According to LDA, a neutral Li interstitial in NbP in I41md (36-atom cell, P-rich) (remark: doubtful: it includes the strain energy of another functional's geometry) has a formation enthalpy of 0.77 eV.

According to PBE, neutral V_O (site 3 of 4) in Na3LiAl4O8 in C2, #5 (32-atom cell, from the pure elements) (remark: doubtful: it includes the strain energy of another functional's geometry) has a formation enthalpy of 5.99 eV.